With PBEsol, we obtain for bismuth phosphate (BiPO₄) (#63) (at 3 GPa) a calculated smallest direct gap of 4.145 eV. Calculations on Co₃PdCu₂ (#156) with r²SCAN (remark: doubtful: it includes the strain energy of another functional's geometry) yield a formation energy of 0.10 eV per atom. Calculations on WMo3S6Se2 (Pm) (-0.5% uniaxial strain along [010]) with PBE+D3(BJ) (remark: doubtful) yield an electron effective mass of 0.65 electron masses. With HSE06, we obtain for a sheet of WMoS4 (+2% uniaxial strain in its plane, at right angles to a shortest lattice vector) an electron affinity of 3.99 eV. With r²SCAN, we obtain for HfVNb2N4 (P2/m) (on the lattice of HfTaNb2N4) a density of states within about 0.2 eV of the Fermi level of 0.400 states/eV per atom, a spin polarisation near the Fermi level of 28.57 % and a largest spin moment on one atom of 1.893 μB. Calculations on HfZrSn₂S₈ (#12) (uniaxial strain ∥ [010]: +0.5%) with PBE yield a volume of 24.3 Å³ per atom. With PBEsol, we obtain for manganese silicon nitride (MnSiN₂) (#8) a largest spin moment on one atom of 1.908 μB. With PBE, we obtain for Ni4GeSi3 (R3) a volume of 12.0 Å³ per atom. With PET-OMat-S (machine-learned potential), we obtain for monoclinic GaAlO₃ (#12) (-2% isotropic strain within the (001) plane) a volume of 10.1 Å³ per atom. Calculations on ScCl3 (R-3) (+3% biaxial strain in the (0001) plane) with r2SCAN+rVV10 (remark: doubtful) yield an electron effective mass of 4.79 electron masses. With r²SCAN, we obtain for Zr₃SiGe₂O₁₂ (#3) (remark: doubtful: it includes the strain energy of another functional's geometry) a formation energy of -2.80 eV per atom. Calculations on LaZn₃Si₂ (#191) (initial space group P63/m) with MACE-MPA-0 (machine-learned potential) yield a volume of 18.2 Å³ per atom. Calculations on ordered Mg₀.₅Zn₀.₅O (#160) (uniaxial strain ∥ [112̄0]: -1.2%) with PET-OMat-S (machine-learned potential) yield an energy relative to the unstrained cell of 0.730 meV/atom and a uniaxial stress, positive in tension of -1.589 GPa. With PBE+D3(BJ), we obtain for TiSSe (#164) a volume of 19.2 Å³ per atom. Calculations on ordered Hg₀.₅Zn₀.₅S (#156) (ε_biax = -3.6% in the (0001) plane, all other strains zero) with PET-OMat-S+D3(BJ) (machine-learned potential) yield an energy relative to the unstrained cell of 26.88 meV/atom and a mean in-plane stress, positive in tension of -5.711 GPa. With LDA, we obtain for GaBN₂ (#187) a calculated smallest direct gap of 1.885 eV.